Computed values

ωB97M-V/C-PCM//B3LYP-D4 gives oxidation of the Ge-H bond of GeH$_2$(SiH$_3$)-H (SiGe cluster model) by H$_2$O$_2$(aq) with NH$_3$(aq) (+3 explicit H2O, [preassociated etchant] = 1 M, one-step oxidation) (remark: this method missed its lab check; B3LYP-D4 and ωB97M-V disagree, so the saddle may be misplaced; probably too high, as this functional overestimates saddles with a long O-O bond; ωB97M-V's barriers for Ge and SiGe are far above those from measured etch rates) an activation free energy at 25 °C (largest rise from the reactants or any earlier minimum) of 170.5 kJ/mol and a lg(k/s⁻¹) per bond from Eyring theory at 25 °C and c(preassociated etchant) = 1 mol/L of -17.1. DFT (r2SCAN) gives an O atom (bonded to 2 In and 2 Zn; 2.87 Å from the defect) at interstitial H (charge +1; as a hydroxyl; nearest metals Zn at 2.4 Å, In at 2.8 Å, In at 2.8 Å, In at 2.9 Å and In at 3.2 Å) in amorphous In-Zn-O with In:Zn = 2:1 (remark: not checked against measurements; a learned potential made the glass; without the cell's charged background, about 0.2 eV higher per unit of positive charge; with the core hole its sign may differ) an initial-state O 1s core-level shift (CLS) from the mean O binding energy in the defect-free film of 0.27 eV and an initial-state chemical shift of the O 1s XPS binding energy from the same atom's defect-free value of 0.04 eV. DFT-PBEsol gives the band of the symmetric C-H stretch of CH3 bonded to N (6 modes per cell) at the reacting site after the step Mg-O-H* + Hf(NMe2)4 → Mg-O-Hf(NMe2)3* + HNMe2 (earlier: MgCp2 binds at O-H and loses Cp as CpH, then H2O replaces the grafted group's Cp with OH, releasing CpH) on α-cristobalite SiO$_2$(101) slab bearing 4.9 single silanols (≡Si-OH) per square nanometer of surface (1.6 nm² surface cell) (remark: not checked against measurements; the product may have lower forms; rough, from few k-points) an infrared intensity per cell, sum of the two in-plane polarizations of 440 km/mol. BEEF-vdW on rev-vdW-DF2 geometries gives an ordered monolayer of the amine C4H11N (R-NH2 → RNH2*, R = butyl) on bare CoSi2(111), ending in a Si-Co-Si trilayer (remark: not checked against measurements; a small difference, which magnifies errors; at one density or more, not every molecule is bonded to the surface) a reaction energy per additional molecule as coverage goes from 3.28 to 4.10 nm⁻² (negative if favourable) of -0.5 eV and a reaction energy per additional molecule as coverage goes from 4.10 to 5.47 nm⁻² (negative if favourable) of 0.7 eV. PBE0-D3(BJ)//ωB97X-D3(BJ) predicts that the pre-reactive complex for gas-phase ligand exchange between PtH$_3$F$_3$ and AlH$_3$ to form PtH$_4$F$_2$ and AlH$_2$F (triplet spin state) (remark: not checked against measurements; a species has a lower, rearranged form; strong spin-orbit coupling is left out) has an enthalpy minus the summed enthalpies of the isolated reactants, all at 298 K of -561.6 kJ/mol. r2SCAN with HSE06 band edges gives the C interstitial (C$_\text{i}$) in t-HfO$_2$ (remark: a lower state may be missing; the host's gap may be too narrow) an ε(2-/2+) − E$_v$ of 3.63 eV and an E$_c$ − ε(2-/2+) of 2.73 eV. r2SCAN molecular dynamics predicts that one impact of a neutral 25 eV Ar atom on pristine TiN(100) (θ = 0°, impact parameters 1.08 Å to the topmost N and 1.12 Å to Ti 0.2 Å below the top, T = 0 K, depth z positive into the slab from the highest host atom, z < 0 above it) (remark: one trajectory, not a mean) has a projectile–nearest-atom separation at 1.2 fs of 4.07 Å, a projectile–nearest-atom separation at 7.1 fs of 3.44 Å, a projectile–nearest-atom separation at 13 fs of 2.84 Å, a projectile–nearest-atom separation at 19 fs of 2.27 Å, a projectile–nearest-atom separation at 25.5 fs of 1.87 Å and a projectile–nearest-atom separation at 30.4 fs of 1.68 Å. r2SCAN on HSE06 geometries predicts that the Cu–In complex (CuZn–InZn) in zinc oxide (ZnO) (charge +1, spin 1/2, about C1 symmetry, nucleus: O with 1 Cu at 1.93 Å and 3 Zn at 1.98 to 1.99 Å, 1.93 Å from the atom with the most spin) (remark: in a test radical the isotropic part was over 25% off the all-electron value) has an isotropic part of the ¹⁷O hyperfine tensor of -41.6 MHz and an anisotropic part b of the ¹⁷O hyperfine interaction (A∥ = a$_{iso}$ + 2b) of -18.4 MHz. HSE06 on r2SCAN geometries predicts that an O atom (bonded to 2 Ga and 1 Zn; 2.94 Å from the defect) at an O vacancy (charge +2; the missing O was bonded to 1 In and 2 Ga; nearest metals Ga at 2.4 Å, In at 2.5 Å, Ga at 2.5 Å, Zn at 2.9 Å and Zn at 3.3 Å) in amorphous In-Ga-Zn oxide (In:Ga:Zn = 1:3:2) (remark: such values missed their lab check; a learned potential made the glass) has a ¹⁷O quadrupolar coupling constant C_Q of 6.73 MHz. HSE06 on r2SCAN geometries predicts that an O atom (bonded to 1 Ga and 2 Zn; 2.64 Å from the defect) at an O vacancy (charge 0; the missing O was bonded to 2 Ga and 1 Zn; nearest metals Zn at 1.4 Å, Ga at 1.7 Å, Ga at 3.0 Å, Ga at 3.1 Å and Ga at 3.4 Å) in amorphous Ga-Zn-O with Ga:Zn = 1:1 (remark: such values missed their lab check; a learned potential made the glass) has a ¹⁷O quadrupolar coupling constant C_Q of 4.69 MHz. binary-encounter-Bethe (BEB) theory on G0W0 levels//ωB97X-D3(BJ) gives gaseous Rh(SiH3)(CO)2 (name: dicarbonyl(silyl)rhodium) (remark: not checked against measurements) an electron-impact total ionization cross section (TICS) at 8 eV of 0.000688 Å², an electron-impact total ionization cross section (TICS) at 10 eV of 0.535 Å², an electron-impact total ionization cross section (TICS) at 12 eV of 1.59 Å², an electron-impact total ionization cross section (TICS) at 15 eV of 3.68 Å², an electron-impact total ionization cross section (TICS) at 20 eV of 7.22 Å² and an electron-impact total ionization cross section (TICS) at 30 eV of 12.4 Å². r2SCAN+rVV10 gives the band of the O-H stretch of hydrogen-bonded OH bonded to two Zn (one mode per cell) at the reacting site before the step O-H* + O-WF5* → (O)2WF4* + HF (earlier: WF6 binds at O-H and loses F as HF) on amorphous InGaZnO$_4$ with 6.9 OH/nm² (1.2 nm² surface cell) (remark: such values missed their lab check in r2SCAN+rVV10; one small patch, and a learned potential made the glass) a wave number (harmonic) of 3700 cm⁻¹ and a ν̃_harm with H replaced by ²H of 2695 cm⁻¹. PBEsol (partly with r2SCAN force constants) + T-matrix gives Pt at the C position (PtC) in 4H-CSi (4H, C(k) site, q = +2) (remark: not checked against measurements; the defect's scattering is probably a little low; a charged defect's resonance can depend on the cell's size; from a small supercell, whose images affect the defect strongly) a first (lowest) phonon-scattering resonance frequency, from phase shifts, whether sharp or broad of 1.8 THz. hybrid DFT (HSE06) predicts that As substituting for the C atom at a dangling-bond site (three Si back bonds) near the interface between SiO$_2$ and the polar faces of 4H-SiC (0.9 Å into the 4H-SiC from its (000-1) carbon-face interface with SiO$_2$ (interface 2)) (remark: one site in one model; this method missed its lab check) has an isotropic As-75 hyperfine coupling constant of the atom with the largest spin density, charge state +1 of 22.4 MHz. RPBE//r2SCAN+rVV10 gives the reaction 1/2 H2(g) → H(surface) on rearranged, otherwise bare β-Si$_3$N$_4$(0001) slab with H adatoms at an areal density of 12.0 nm⁻² (1.50 nm² supercell) (remark: not checked against measurements; a rebuilt layer, which a real surface needn't reach; its edge-sharing tetrahedra may be unusually reactive) a mean differential reaction energy over the range from zero to this coverage of -1.04 eV and a mean reaction energy between 9.3 nm⁻² and this coverage of -1.09 eV. RPBE predicts that interstitial N at the Σ5 (310)[001] symmetric tilt grain boundary in θ-CuAl2 (1.1 solute atoms/nm²) (remark: not checked against measurements; may include another fault beside the boundary) has a segregation energy at the most favourable site relative to the corresponding bulk CuAl$_2$ site, negative if bound of -0.17 eV. ωB97M-V without VV10//ωB97X-D3(BJ) gives gaseous CoCp(CO)(CNMe) (name: carbonyl(cyclopentadienyl)(methyl isocyanide)cobalt) a magnitude of the dipole moment of 4.32 D. r2SCAN with HSE06 band edges gives Bi at the Si position (BiSi) in zircon (O$_4$SiZr) (remark: this method missed its lab check) a most positive stable charge state of 1 e and a lowest stable charge state q of -1 e. LC-ωPBE-D3(BJ)/SMD//B3LYP-D4 gives the aqueous cleavage of the Sn-O bond of SnF3-OSi(OH)3 (a cluster model of a silicate of Sn) by water (3 further explicit waters, in pure water, hydrolysis) (remark: this method missed its lab check; the metal has fewer neighbors than in many solids, so may react far more easily than its film; the metal may hold too few waters; ωB97M-V's barriers on metals are below measured ones; forms with a further bridge, which can be much lower, were left out) an activation free energy at 25 °C (largest rise from the reactants or any earlier minimum) of 71.5 kJ/mol and a log10 k (Eyring, per bond, k in s⁻¹, 25 °C, pure water) of 0.3. B3LYP-D4/C-PCM gives the aqueous cleavage of the Si-Cl bond of Si(OSiH3)3-Cl (a cluster model of SiO2 with leftover Cl) by F⁻ (3 further explicit waters, etchant at 1 mol/L, associative path) (remark: this method missed its lab check) a ΔG at 25 °C from the lower to the upper of the two points defining the ωB97M-V barrier of 57.3 kJ/mol. PBEsol on HSE06 geometries predicts that Pd at the Ga position (PdGa) in gallium nitride (GaN) (charge +1, spin 1, about C3v symmetry, nucleus: Ga with 4 N at 1.93 to 2.00 Å, 3.23 Å from the atom with the most spin, mean of 3 alike) (remark: the isotropic part lacks core polarization) has an isotropic hf interaction constant a of ⁶⁹Ga of 8.16 MHz and an axial hyperfine coupling constant b of ⁶⁹Ga (with A∥ = a + 2b) of 1.68 MHz. optB86b-vdW on r2SCAN geometries gives Ga at the Ni position (GaNi) in nickel silicide (NiSi$_2$) (Fm-3m, No. 225) (chemical potentials bounded by the elemental phases or spontaneous vacancy formation, competing compounds not considered) (remark: not checked against measurements) a Ga impurity formation energy in the Ni-rich limit, referenced to bulk Ga of 3.24 eV and a Ga impurity formation energy in the Si-rich limit, referenced to bulk Ga of 2.26 eV. HSE06 ΔSCF on r2SCAN geometries predicts that the Mg–Sn complex (MgIn–SnIn) in indium phosphide (InP) (charge 0, atom: P with 1 Sn at 2.50 Å, 1 Mg at 2.55 Å and 2 In at 2.58 Å, 2.5 Å from the defect) (remark: such values missed their lab check, which had only other elements; one k-point can split like atoms by about 0.3 eV) has an E$_B$(P 2p) − E$_B$(P 2p, perfect crystal) of 0.04 eV. PBE0-D3(BJ)//ωB97X-D3(BJ) predicts that the gas-phase reaction Nb(CH$_3$)$_3$Cl$_2$ + N$_2$H$_4$ → Nb(NH$_2$NH)(CH$_3$)$_2$Cl$_2$ + CH$_4$ (remark: the same calculation in ωB97M-V missed its lab check on activation energies) has an enthalpy of activation at 298 K (singlet pathway, from separated reactants) of 2.2 kJ/mol. hybrid DFT (HSE06) predicts that S on Ge's site in zinc-blende GeSi (F-43m) has a zero-phonon energy for electron capture at a centre of charge +2 of 0.71 eV. PBEsol ΔSCF on r2SCAN+rVV10 geometries predicts that an O atom (in C9H21O3Ti; bonded to C and Ti) of the adsorbed product of the step O-H* + Ti(OiPr)4 → O-Ti(OiPr)3* + iPrOH on chlorinated α-phase Al$_2$O$_3$(0001) bearing 5.1 terminal chlorine (Cl) and 5.1 bridging OH groups per nm² (θ = 0.73 nm⁻²) (remark: not checked against measurements; the product may have lower forms) has an oxygen 1s core-level binding-energy shift relative to O bonded to C and Ti in gaseous Ti(OiPr)4 of 2.06 eV. ωB97M-V/SMD//B3LYP-D4 predicts that aqueous Ga-P scission with H$_3$PO$_4$ as the etching species (Ga(OH)$_2$(H$_2$O)-PH$_2$ cluster for GaP) (4 additional explicit H₂O, etchant at 1 mol L⁻¹, path starting with binding of the new group at the metal center) (remark: this method missed its lab check; includes the metal's uptake of water; the metal may hold too few waters) has an electronic energy of the reactant complex relative to the isolated reactants of -102.2 kJ/mol, a ΔE$_{elec}$ of TS1 (Ga-O formation) vs. separated reactants of -71.1 kJ/mol, a first-intermediate electronic energy (after the metal binds a new group other than water, before bond cleavage) referenced to the reactants at infinite separation of -111.0 kJ/mol, an electronic energy of TS2 (H transfer) relative to the separated reactants of -40.6 kJ/mol, a relative electronic energy of intermediate 2 with the bond uncleaved and a new ligand other than water at the metal center (separated reactants = 0) of -85.1 kJ/mol and an electronic energy ΔE of the third TS (rupture of the Ga–P bond) measured from the isolated reactants of -85.3 kJ/mol. ωB97X-D3(BJ) predicts that gas-phase abstraction from SiCl(CH$_3$)$_3$ by OH to form SiCl(CH$_2$)(CH$_3$)$_2$ and H$_2$O has a reacting C-H bond length in reactant 1 of 1.10 Å, a MBO of the reacting C–H bond in reactant 1 of 0.93 and a C Hirshfeld charge (reaction site, first reactant) of -0.24 e. CCSD(T)//ωB97X-D3(BJ) gives the gas-phase ion-pair formation e⁻ + InMe2(iBu) → InMe(iBu)⁺ + CH3⁻ + e⁻ (remark: not checked against measurements) a thermodynamic threshold energy at 0 K of 8.25 eV. DFT (r2SCAN) gives amorphous HfSiO$_4$ with one added Au atom (net charge +2, Fermi energy at midgap, cell average over ground-state sites) (remark: not checked against measurements; a learned potential made the glass) a solution energy referenced to bulk Au of 3.66 eV and a solution energy relative to an isolated Au atom of 0.23 eV. HSE06-D3(BJ)//r2SCAN+rVV10 with a ωB97M-V cluster correction predicts that the reaction GeCl2(g) + Cl* → GeCl3* (insertion in a surface bond) at a surface Ge atom on Cl-covered Ge(111) (1.25 nm² supercell) (remark: not checked against measurements) has an adsorption energy of the reactant before it reacts (negative values mean binding) of -0.38 eV and an energy of reaction, from isolated reactants to product of -0.14 eV. r2SCAN+rVV10//rev-vdW-DF2 predicts that Al(CH$_3$)$_2$Cl$_2$ adsorbate on D0₂₃-type ZrAl$_3$(110), Al termination (remark: the same calculation in rev-vdW-DF2 missed its lab check) has a formation energy relative to Al(s), CH$_4$(g), HCl(g) and H$_2$(g) of -2.82 eV.